Simulation summary

r2SCAN predicts that BaCaLaBiO6 (space group P42/nnm) has a mean Bader basin volume (Ba) of 23.6 Å³, a mean Bader basin volume (Ca) of 10.9 Å³, a mean Bader basin volume (La) of 19.4 Å³, a mean Bader basin volume (Bi) of 12.1 Å³ and a mean Bader basin volume (O) of 14.6 Å³.
r²SCAN+U gives monoclinic LiWO$_{3}$ (space group No. 12) a mean Bader basin volume (Li) of 3.1 Å³, a mean Bader basin volume (W) of 9.5 Å³ and a mean Bader basin volume (O) of 14.7 Å³.
r²SCAN+rVV10 gives C22H28I2N4O2PtS2 (space group P-1) a mean Bader basin volume (I) of 47.0 Å³.
r²SCAN+U predicts that β-Fe$_{2}$O$_{3}$ has a mean Bader basin volume (Fe) of 7.9 Å³ and a mean Bader basin volume (O) of 12.2 Å³.
r2SCAN predicts that hexagonal LaMg$_{4}$Cu (space group No. 189) has a mean Bader basin volume (La) of 28.4 Å³, a mean Bader basin volume (Mg) of 17.5 Å³ and a mean Bader basin volume (Cu) of 41.1 Å³.
r2SCAN predicts that AgZnGa (space group I4mm) has a mean Bader basin volume (Ag) of 18.6 Å³, a mean Bader basin volume (Zn) of 14.3 Å³ and a mean Bader basin volume (Ga) of 16.1 Å³.
r2SCAN predicts that rhombohedral CeCoH$_{6}$ (space group No. 166) has a mean Bader basin volume (Ce) of 18.7 Å³, a mean Bader basin volume (Co) of 10.7 Å³ and a mean Bader basin volume (H) of 5.9 Å³.
r2SCAN gives tetragonal TiS$_{2}$ (space group No. 87) a mean Bader basin volume (Ti) of 8.8 Å³ and a mean Bader basin volume (S) of 26.8 Å³.
r2SCAN gives orthorhombic Ca$_{2}$AuZn (space group No. 38) a mean Bader basin volume (Ca) of 15.9 Å³, a mean Bader basin volume (Au) of 39.1 Å³ and a mean Bader basin volume (Zn) of 31.6 Å³.
r2SCAN gives tetragonal Sr$_{2}$Fe$_{2}$OS$_{2}$F$_{2}$ (space group No. 139) a mean Bader basin volume (Sr) of 16.6 Å³, a mean Bader basin volume (Fe) of 10.4 Å³, a mean Bader basin volume (O) of 12.1 Å³, a mean Bader basin volume (S) of 26.2 Å³ and a mean Bader basin volume (F) of 13.6 Å³.
r2SCAN predicts that tetragonal MgVRh (space group No. 129) has a mean Bader basin volume (Mg) of 8.5 Å³, a mean Bader basin volume (V) of 10.8 Å³ and a mean Bader basin volume (Rh) of 26.9 Å³.
r2SCAN gives InTaO4 (space group Cmmm) a mean Bader basin volume (In) of 11.3 Å³, a mean Bader basin volume (Ta) of 9.2 Å³ and a mean Bader basin volume (O) of 13.4 Å³.
r2SCAN predicts that HfZrInC (space group R3m) has a mean Bader basin volume (Hf) of 14.3 Å³, a mean Bader basin volume (Zr) of 15.1 Å³, a mean Bader basin volume (In) of 28.2 Å³ and a mean Bader basin volume (C) of 14.4 Å³.
r2SCAN gives orthorhombic ordered AgSn$_{0.5}$Ge$_{0.5}$S$_{2}$ (space group No. 40) a mean Bader basin volume (Ag) of 21.2 Å³, a mean Bader basin volume (Sn) of 24.7 Å³, a mean Bader basin volume (Ge) of 12.6 Å³ and a mean Bader basin volume (S) of 26.0 Å³.
r2SCAN predicts that tetragonal Ti$_{5}$Co$_{4}$Ni (space group No. 123) has a mean Bader basin volume (Ti) of 9.9 Å³, a mean Bader basin volume (Co) of 16.8 Å³ and a mean Bader basin volume (Ni) of 16.8 Å³.
r²SCAN+U predicts that triclinic CsMn$_{2}$P$_{6}$O$_{18}$ (space group No. 2) has a mean Bader basin volume (Cs) of 40.4 Å³, a mean Bader basin volume (Mn) of 8.9 Å³, a mean Bader basin volume (P) of 2.9 Å³ and a mean Bader basin volume (O) of 16.7 Å³.
r2SCAN gives SrSc2O4 (space group C2/c) a mean Bader basin volume (Sr) of 17.1 Å³, a mean Bader basin volume (Sc) of 8.5 Å³ and a mean Bader basin volume (O) of 14.9 Å³.
r2SCAN gives monoclinic Ni$_{5}$Pt$_{6}$In (space group No. 10) a mean Bader basin volume (Ni) of 10.2 Å³, a mean Bader basin volume (Pt) of 17.1 Å³ and a mean Bader basin volume (In) of 12.6 Å³.
r²SCAN+rVV10 predicts that triclinic C$_{19}$H$_{14}$IN (space group No. 2) has a mean Bader basin volume (C) of 10.8 Å³, a mean Bader basin volume (H) of 6.8 Å³, a mean Bader basin volume (N) of 11.8 Å³ and a mean Bader basin volume (I) of 43.0 Å³.
r²SCAN+rVV10 predicts that rhombohedral NaGdPo$_{2}$ (space group No. 166) has a mean Bader basin volume (Na) of 10.4 Å³, a mean Bader basin volume (Gd) of 19.8 Å³ and a mean Bader basin volume (Po) of 52.6 Å³.
r2SCAN predicts that CsAlF4·2H2O (space group C2/c) has a mean Bader basin volume (Cs) of 34.8 Å³, a mean Bader basin volume (Al) of 3.1 Å³, a mean Bader basin volume (O) of 16.9 Å³, a mean Bader basin volume (H) of 1.4 Å³ and a mean Bader basin volume (F) of 15.6 Å³.
r2SCAN gives TlPbAs3S6 (space group Fdd2) a mean Bader basin volume (Tl) of 31.5 Å³, a mean Bader basin volume (Pb) of 24.5 Å³, a mean Bader basin volume (As) of 19.7 Å³ and a mean Bader basin volume (S) of 27.9 Å³.
r²SCAN+U predicts that monoclinic KNiOs$_{2}$O$_{8}$ (space group No. 12) has a mean Bader basin volume (K) of 18.7 Å³, a mean Bader basin volume (Ni) of 8.8 Å³, a mean Bader basin volume (Os) of 12.0 Å³ and a mean Bader basin volume (O) of 14.1 Å³.
r2SCAN gives tetragonal Hf$_{2}$Co$_{5}$AlB$_{2}$ (space group No. 127) a mean Bader basin volume (Hf) of 11.9 Å³, a mean Bader basin volume (Co) of 13.2 Å³, a mean Bader basin volume (Al) of 6.9 Å³ and a mean Bader basin volume (B) of 8.2 Å³.